{"compound": "cubic NbV2Al", "space_group": "Fm-3m", "method": "r²SCAN", "formation enthalpy [eV atom⁻¹]": -0.34}
{"compound": "LiCuF4", "space_group": "I4/mcm", "method": "r²SCAN", "formation enthalpy [eV atom⁻¹]": -2.10}
{"compound": "Fe3S4", "space_group": "I-42m", "method": "r²SCAN", "formation enthalpy [eV atom⁻¹]": -0.51}
{"compound": "monoclinic Cu2WO4", "space_group": "P2/c", "method": "r2SCAN+rVV10", "formation enthalpy [eV atom⁻¹]": -1.52}
{"compound": "trigonal Zn2BeF6", "space_group": "P-31m", "method": "r2SCAN+rVV10", "formation enthalpy [eV atom⁻¹]": -2.75}
{"compound": "tetragonal CrHSeS", "space_group": "I41md", "method": "GGA-PBE", "formation enthalpy [eV atom⁻¹]": -0.41}
{"compound": "trigonal KCu3O2", "space_group": "P-3m1", "method": "r²SCAN", "formation enthalpy [eV atom⁻¹]": -0.76}
{"compound": "B4C", "space_group": "Cm", "method": "r²SCAN", "formation enthalpy [eV atom⁻¹]": -0.13, "measured": "B4C (R-3m): formation enthalpy = -71 kJ/mol, or -0.147 eV/atom (298 K)"}
{"compound": "orthorhombic YBeB2", "space_group": "Pbam", "method": "r²SCAN", "formation enthalpy [eV atom⁻¹]": -0.30}
{"compound": "Cs2LuInBr6", "space_group": "P21/c", "method": "GGA-PBE", "formation enthalpy [eV atom⁻¹]": -1.65}
{"compound": "monoclinic Cd3AsI3", "space_group": "Cm", "method": "r2SCAN+rVV10", "formation enthalpy [eV atom⁻¹]": -0.49}
{"compound": "orthorhombic CsZnPdF5", "space_group": "Imma", "method": "r2SCAN+rVV10", "formation enthalpy [eV atom⁻¹]": -2.34}
{"compound": "cubic NaIn2CrF6", "space_group": "Fm-3m", "method": "GGA-PBE", "formation enthalpy [eV atom⁻¹]": -2.31}
{"compound": "ilmenite NaSbO3", "space_group": "R-3", "method": "GGA-PBEsol", "formation enthalpy [eV atom⁻¹]": -1.67}
{"compound": "KCaBr3", "space_group": "Cmcm", "method": "r2SCAN+rVV10", "formation enthalpy [eV atom⁻¹]": -2.21}
{"compound": "LuNi4Bi", "space_group": "F-43m", "method": "r²SCAN", "formation enthalpy [eV atom⁻¹]": -0.20}
{"compound": "rhombohedral Fr3AlCl6", "space_group": "R-3c", "method": "r2SCAN+rVV10", "formation enthalpy [eV atom⁻¹]": -2.13}
{"compound": "KCoPdF6", "space_group": "P2/m", "method": "r2SCAN+U", "formation enthalpy [eV atom⁻¹]": -2.13}
{"compound": "trigonal barium nickel tungstate (Ba2NiWO6)", "space_group": "P-3m1", "method": "r2SCAN+U", "formation enthalpy [eV atom⁻¹]": -2.48}
{"compound": "CsSrCo4O7", "space_group": "R3", "method": "r2SCAN+U", "formation enthalpy [eV atom⁻¹]": -1.53}
{"compound": "rutile tin dioxide", "method": "r2SCAN+rVV10", "formation enthalpy [eV atom⁻¹]": -1.95, "measured": "formation enthalpy = -138.8 kcal/mol (rutile)"}
{"compound": "Mn2ZnP2", "space_group": "P42/nmc", "method": "r²SCAN", "formation enthalpy [eV atom⁻¹]": -0.45}
{"compound": "Cs2CoO3", "space_group": "C2", "method": "r2SCAN+U", "formation enthalpy [eV atom⁻¹]": -1.31}
{"compound": "tetragonal YFeC", "space_group": "P4/mmm", "method": "r²SCAN", "formation enthalpy [eV atom⁻¹]": -0.26}